Simulation summary

Ti in Im-3m, cubic was studied in DFT (LDA), where its DOS within ~0.2 eV of EF equals 2.024 states/eV per atom, its average electron speed at the Fermi level equals 3.295 10⁵ m/s, its C11 equals 108.2 GPa, its C12 equals 125.1 GPa and its C44 equals 33.77 GPa.
Within HSE06@PBE, Zn3As2S2Cl8 in C2/m, monoclinic (at 1 GPa) is found to have a calculated band-gap energy of 3.5 eV.